Simulation summary

francium strontium bismuth antimonide Fr₂Sr₂BiSb in P4mm by HSE06 -> theoretical electronic band gap 1.30 eV
silver cobalt sulfide AgCoS₂ in R3m by HSE06 -> theoretical electronic band gap 1.42 eV
Sr(NO₃)₂ in Pa3̄ by HSE06 -> theoretical electronic band gap 5.88 eV
iron zirconium bromide FeZr₆Br₁₄ in Cmce by r2SCAN+rVV10 -> theoretical electronic band gap 1.57 eV
strontium cobalt molybdenum oxide Sr₂CoMoO₆ in P2₁/c by HSE06 -> theoretical electronic band gap 2.60 eV
rhodium tin sulfide Rh₂SnS₃ in P3̄m1 by HSE06 -> theoretical electronic band gap 0.00 eV
CaSbSe₂F in P4/nmm by HSE06 -> theoretical electronic band gap 0.00 eV
Cs2Re2S5 in R-3c by HSE06 -> theoretical electronic band gap 1.79 eV
CaCuScTe3 in Cmcm by HSE06 -> theoretical electronic band gap 0.86 eV
Cu₅Zn₄Te₃O₁₈ in C2/c by HSE06 -> theoretical electronic band gap 2.78 eV
potassium thallium zirconium fluoride KTlZrF₆ in P3̄1c by HSE06 -> theoretical electronic band gap 6.05 eV
Sr₂CuO₂F₂ in I4/mmm by HSE06 -> theoretical electronic band gap 2.23 eV